DFT results

At the linear response in r2SCAN level, intermetallic Ra8Hg4Sn3Bi (Pm-3m) shows an electron-phonon coupling λ in r2SCAN of 0.29.
According to r2SCAN, the manganese iron nickel silicide MnFeNiSi (F-43m) has a density of 7.36 g/cm³, an energy above competing phases of 44 meV/atom, a cohesive energy of 4.65 eV/atom and a states at Fermi level of 0.30 per eV per atom.